Simulation summary

Formula; Symmetry; Functional; Formation energy from the elements [eV per atom]; measured
RuNbSb half-Heusler; -; r2SCAN+rVV10; -0.52; -
orthorhombic Mo₂C; Pnnm, orthorhombic; r2SCAN; -0.13; Mo2C (phase not stated): formation enthalpy -11 kcal/mol, or -0.159 eV/atom (298 K, combustion calorimetry)
triclinic TaSnS₃; P1, triclinic; r2SCAN+rVV10; -0.92; -
orthorhombic Hf₄Ta₂TlB₈Bi; Imm2, orthorhombic; r2SCAN; -0.77; -
trigonal AlCuTe₂; P3̄m1, trigonal; r2SCAN; -0.31; -
tetragonal GaTa₃₂Se₇; P4mm, tetragonal; r2SCAN+rVV10; -0.28; -
orthorhombic Sn₂Ta; Fddd, orthorhombic; PBEsol; -0.08; -
trigonal Cu₁₁Ti₁₆P₁₆Te₈; P3̄m1, trigonal; r2SCAN; -0.77; -
SrPb2Bi; Cmcm; r2SCAN+rVV10; -0.43; -
tetragonal AgMo₄B₄Sb; I4̄2m, tetragonal; PBEsol; -0.38; -
tetragonal CaO₂; I4/mcm, tetragonal; r2SCAN+rVV10; -2.12; CaO2 (I4/mmm): formation enthalpy -652.7 kJ/mol (298 K)
orthorhombic Nb₂Ge; Pnma, orthorhombic; r2SCAN; -0.51; -
Tl2Ti2O5; Pbam; r2SCAN; -2.38; -
trigonal Zr₆AgC₃S₆; P3̄1m, trigonal; r2SCAN; -1.31; -
tetragonal Hf₅Ba₃O₁₃; I4̄m2, tetragonal; r2SCAN; -3.65; -
MgZnSiO4; Pnma; HSE06; -2.52; -